{"formula": "Cd5ZnS5Te", "sg": "P3m1", "xc": "MACE-MPA-0 (machine-learned potential)", "bulk elastic modulus [GPa]": 47}
{"formula": "Hf3Pt", "sg": "Cmcm", "xc": "PET-OMat-S (machine-learned potential)", "bulk elastic modulus [GPa]": 127}
{"formula": "La3Ru2NiSn3", "sg": "P-62m", "xc": "DFT (PBEsol)", "remark": "doubtful: the cell is unstable against strain in DFT", "bulk elastic modulus [GPa]": 102}
{"formula": "TaMoIrRh", "sg": "Pmmm", "xc": "PET-OMat-S (machine-learned potential)", "bulk elastic modulus [GPa]": 263}
{"formula": "Ag2FeCuAs2O8", "sg": "P-4", "xc": "PET-OMat-S (machine-learned potential)", "remark": "doubtful: it relaxed to a cell whose proportions differ from the given one's by over 8%", "bulk elastic modulus [GPa]": 50}
{"formula": "TiMo4In", "sg": "F-43m", "xc": "PET-OMat-S (machine-learned potential)", "bulk elastic modulus [GPa]": 177}
{"formula": "TaCu2", "sg": "I4/mmm", "xc": "HSE06 hybrid DFT", "bulk elastic modulus [GPa]": 157}
{"formula": "MgLi2SiTe4", "sg": "I-42m", "xc": "PET-OMat-S (machine-learned potential)", "bulk elastic modulus [GPa]": 27}
{"formula": "Mn5Fe3", "sg": "Cmmm", "xc": "r2SCAN meta-GGA", "remark": "doubtful", "bulk elastic modulus [GPa]": 111}
{"formula": "RbBrCl2", "sg": "R-3m", "xc": "DFT (PBEsol)", "bulk elastic modulus [GPa]": 14}
{"formula": "In4GaSb5", "sg": "I-4", "xc": "r2SCAN meta-GGA", "bulk elastic modulus [GPa]": 45}
{"formula": "Ti8Fe6IrPt", "sg": "I4/mmm", "xc": "DFT (PBEsol)", "bulk elastic modulus [GPa]": 214}